Calculations on orthorhombic CsLuNiO₃ in Imm2 with LDA yield a V/N of 13.8 A^3/atom.